[r2SCAN meta-GGA] W at the Σ7 (321)[-111] symmetric tilt grain boundary in fcc Rh, one solute atom per 0.81 nm² (remark: this method missed its lab check): min E_seg vs. substitutional solute in bulk Rh (E_seg < 0: segregation favored) = -0.01 eV
[RPBE] Ta segregant at the Ti-terminated Rh(111)/TiN(111) coincidence interface, one solute per 1.00 nm² of interface, lattice-matched at 16:13 surface cells with a 13.9° twist, mismatch strain of -0.4% and -0.4% taken up by TiN (remark: not checked against measurements; an idealized interface, with no sites tried inside the TiN): min E_seg vs. substitutional solute in bulk Rh (E_seg < 0: segregation favored) = 0.15 eV
[r2SCAN meta-GGA] In at the Rh/SiO2 coincidence phase boundary, (111) plane of Rh against the O-terminated (0001) plane of α-quartz SiO2, on the most loosely packed Rh site, 0.81 nm²/solute, 13:4 matched surface cells, rotated 13.9°, SiO2 strained by -1.5%/-1.5% (remark: not checked against measurements; an idealized interface, with no sites tried inside the SiO2): energy of the segregated solute minus that of the solute on a substitutional site in bulk Rh = -1.05 eV
[r2SCAN meta-GGA] Cr at the Rh(111)/β-Si3N4(0001) coincidence interface, on the most loosely packed Rh site, 1.56 nm²/solute, 25:3 matched surface cells, rotated 30°, Si3N4 strained by 2%/2% (remark: not checked against measurements; an idealized interface, with no sites tried inside the Si3N4): energy of the segregated solute minus that of the solute on a substitutional site in bulk Rh = -0.07 eV